Simulation summary

diamond cubic Si (Fd-3m), interstitial Tc, charge 0, spin 1/2, about D2d symmetry | DD-PBE0 on HSE06 geometries (remark: sensitive to the k-mesh) | summed spin population Σρ(Si) 0.60 electrons | summed spin population Σρ(Tc) 0.40 electrons